Computed values

- trigonal tellurium (0001) surface (P3121), 10.0 Å film: DFT-HSE06 work function 4.48 eV [measured: Te (P3121): work function = 4.7 eV (polycrystal, preferred literature value)]
- MoP (P-6m2): DFT (LDA) density of states within about 0.2 eV of the Fermi level 0.409 states/eV per atom, mean Fermi velocity 5.989 10⁵ m/s
- SnZrHf2O8 (P1): DFT-PBE volume 12.0 Å³ per atom
- Pb2SSe (R-3m): DFT-r2SCAN (remark: doubtful: it includes the strain energy of another functional's geometry) formation energy -0.69 eV per atom
- Co4SrBa3O12 (Pm): DFT-PBEsol density of states within about 0.4 eV of the Fermi level 0.440 states/eV per atom, spin polarisation near the Fermi level -74.03 %, largest spin moment on one atom 0.770 μB
- AlGaAsSb (11-20) surface (P3m1), 4.2 Å film: DFT (LDA) electron affinity 3.77 eV
- Ga6Se5S, As substituting for Se (site 5 of 5) in a sheet, 1 in 15: DFT-PBE net spin moment of the cell 0.997 μB, largest spin moment on one atom 0.173 μB
- Pd4Se (P-421c), (001) surface, 11.3 Å film: DFT-r2SCAN (remark: doubtful: it includes the strain energy of another functional's geometry) surface energy 1.25 J/m²
- AlGa5Se6, sheet: DFT-PBE (remark: doubtful) ionization potential 5.76 eV
- Ga3As2Bi (I-4m2), (100) surface, 8.5 Å film: DFT (LDA) electron affinity 4.35 eV
- NbFeZn2 (P4/mmm): BLYP density of states within about 0.2 eV of the Fermi level 0.558 states/eV per atom, mean Fermi velocity 4.023 10⁵ m/s, spin polarisation near the Fermi level -21.96 %, largest spin moment on one atom 2.374 μB
- SnCu2Ag (001) surface (Cmcm), 4.4 Å film: DFT (LDA) (remark: doubtful: it includes the strain energy of another functional's geometry) surface energy 1.10 J/m²
- Mg3P2 (Pn-3m), (111) surface, 3.5 Å film: DFT-PBE ionization potential 4.22 eV
- α-titanium nitride iodide (Pmmn), 2D sheet, 3 layers: PBE+D3(BJ) cleavage energy 0.33 J/m²
- BiInCs2Br5Cl (I4mm): PET-OMat-S (machine-learned potential) (remark: doubtful: the cell and its end members may not have kept one structure) energy of mixing from Cs2InBiCl6 and Cs2InBiBr6 in the Fm-3m structure 0.547 meV/atom
- GaInPSb (P3m1): DFT-PBEsol lattice constant a 4.199 Å, lattice constant c 7.068 Å, density 5.190 g/cm³, mean distance to the nearest neighbour 2.551 Å, shortest distance between two atoms 2.504 Å